hexagonal calcium bismuth oxide (Ca5Bi3O12) [P-62m]
functional: r2SCAN
permittivity at 633 nm (ε1): 3.9
permittivity at 633 nm (ε2): 0.05

tetragonal Mn-Ni-Al compound MnNi5Al4 [P4/mmm]
functional: r2SCAN
permittivity at 633 nm (ε1): -1.5
permittivity at 633 nm (ε2): 9.0

orthorhombic copper gold silicide (Cu2AuSi) [Pnma]
functional: r2SCAN
permittivity at 633 nm (ε1): 2.3
permittivity at 633 nm (ε2): 21

Au3SiBi [Imma]
functional: r2SCAN
permittivity at 633 nm (ε1): -5.3
permittivity at 633 nm (ε2): 24

LaCu [Pm-3m]
functional: r2SCAN
permittivity at 633 nm (ε1): -1.7
permittivity at 633 nm (ε2): 15

zirconium tin carbide MAX phase [P6_3/mmc]
functional: r2SCAN
permittivity at 633 nm (ε1): 4.4
permittivity at 633 nm (ε2): 16

rhombohedral Ca-Au compound Ca2Au17 [R-3m]
functional: r2SCAN
permittivity at 633 nm (ε1): -12
permittivity at 633 nm (ε2): 8.4

La2PdCu3P4 [P-4m2]
functional: r2SCAN
permittivity at 633 nm (ε1): 8.2
permittivity at 633 nm (ε2): 18

orthorhombic TeSe2 [Cmmm]
functional: r²SCAN+rVV10
permittivity at 633 nm (ε1): 15
permittivity at 633 nm (ε2): 5.1

tetragonal La-Mg-Ni-Sn compound La2MgNi3Sn4 [P-4m2]
functional: r2SCAN
permittivity at 633 nm (ε1): 3.1
permittivity at 633 nm (ε2): 15

cubic Ti-Ir-Be compound TiIr2Be [Fm-3m]
functional: r2SCAN
permittivity at 633 nm (ε1): 18
permittivity at 633 nm (ε2): 35

orthorhombic Mg-Ru-Ir-Sn compound Mg2RuIrSn4 [Amm2]
functional: r2SCAN
permittivity at 633 nm (ε1): 7.6
permittivity at 633 nm (ε2): 20

rhombohedral barium platinum zinc phosphide (Ba2Pt6ZnP) [R-3m]
functional: r2SCAN
permittivity at 633 nm (ε1): 6.5
permittivity at 633 nm (ε2): 17

orthorhombic indium telluride (InTe3) [Cmcm]
functional: r²SCAN+rVV10
permittivity at 633 nm (ε1): -8.5
permittivity at 633 nm (ε2): 22

tetragonal ordered HfTa0.5Nb2.5 [I4/mmm]
functional: r2SCAN
permittivity at 633 nm (ε1): -9.0
permittivity at 633 nm (ε2): 12

orthorhombic yttrium nickel boride (Y3NiB7) [Cmcm]
functional: r2SCAN
permittivity at 633 nm (ε1): 6.9
permittivity at 633 nm (ε2): 13

orthorhombic Sr-Au-In compound Sr2AuIn2 [Amm2]
functional: r2SCAN
permittivity at 633 nm (ε1): -5.5
permittivity at 633 nm (ε2): 7.6

orthorhombic scandium niobium carbide (ScNbC) [Pmmn]
functional: r2SCAN
permittivity at 633 nm (ε1): -2.0
permittivity at 633 nm (ε2): 15

tetragonal Nb-W compound Nb4W5 [I4/mmm]
functional: r2SCAN
permittivity at 633 nm (ε1): -3.8
permittivity at 633 nm (ε2): 24

SrCaAu4In2 [R-3m]
functional: r2SCAN
permittivity at 633 nm (ε1): -12
permittivity at 633 nm (ε2): 7.7

Sr2Pd5Ga3 [Ibam]
functional: r2SCAN
permittivity at 633 nm (ε1): -9.7
permittivity at 633 nm (ε2): 13

Mg2RhIn2 [Ibam]
functional: r2SCAN
permittivity at 633 nm (ε1): -10
permittivity at 633 nm (ε2): 17

tetragonal Ba-Y-Sn compound BaYSn2 [P4/mmm]
functional: r2SCAN
permittivity at 633 nm (ε1): 6.4
permittivity at 633 nm (ε2): 17

tetragonal calcium indium germanide (Ca2InGe2) [P4/mbm]
functional: r2SCAN
permittivity at 633 nm (ε1): -0.73
permittivity at 633 nm (ε2): 19